First-principles data

At the r²SCAN on r²SCAN+rVV10 geometries level, an isolated slab with 6 metal-atom layers built from bulk ferroelectric Pca21 Hf0.5Zr0.5O2 in the (100) orientation (polar axis c, Hf and Zr in alternate planes, with 4 H2O taken up on each face per 26 Å² cell) (remark: the same calculation in r2SCAN+rVV10 missed its lab check; the bare film is only metastable) shows an energy of adsorption on the initially bare film, per H2O (negative when energetically favoured) of -1.026 eV.
According to r²SCAN+rVV10, a substrate-free ZrO2 film 6 cation layers thick, cut parallel to the (001) plane of the tetragonal P42/nmc crystal (indexed on a 3.6 × 3.6 × 5.2 Å cell, with 4 H2O taken up on each face per 26 Å² cell) (remark: this method missed its lab check; the bare film is only metastable; it may have no barrier to the lower form; only metastable) has an energy of adsorption on the initially bare film, per H2O (negative when energetically favoured) of -1.034 eV.
According to PBEsol on r²SCAN+rVV10 geometries, a free-standing (112) film of 8 cation layers cut from tetragonal (P42/nmc) HfO2 (indexed on a 3.6 × 3.6 × 5.2 Å cell, with 3 × (O replaced by NH) on each face per 36 Å² cell) (remark: not checked against measurements; the bare film is only metastable) has a ΔE per O → NH substitution vs. the bare slab (NH3 in, H2O out, negative if favorable) of 0.712 eV.